Simulation summary

1. hexagonal Zr6Ti4Al3Sb3 [P-62m, No. 189]: DFT-r2SCAN log moment slope with log volume 3.76, hydrostatic bulk modulus 116 GPa
2. triclinic C14H10N2O4PtS4 [P-1, No. 2]: r2SCAN+rVV10 field gradient Vzz (N) 1.96 ×10²¹ V/m², field gradient's asymmetry (N) 0.63, quadrupole coupling size (N) 0.969 MHz, highest NQR line (N) 0.879 MHz
3. tetragonal RuPd2Pt9 [P4/mmm, No. 123]: DFT-r2SCAN states at the Fermi level per eV per atom of its element (Ru 4d) 1.32, states at the Fermi level per eV per atom of its element (Pd 4d) 1.25, states at the Fermi level per eV per atom of its element (Pt 5d) 1.42
4. tetragonal Fe2CoGaN [P4/mmm, No. 123]: DFT-r2SCAN states at the Fermi level per eV per atom of its element (Fe 3d) 0.71, states at the Fermi level per eV per atom of its element (Co 3d) 0.99, states at the Fermi level per eV per atom of its element (Ga 4s) 0.081, states at the Fermi level per eV per atom of its element (Ga 4p) 0.090, states at the Fermi level per eV per atom of its element (N 2p) 0.10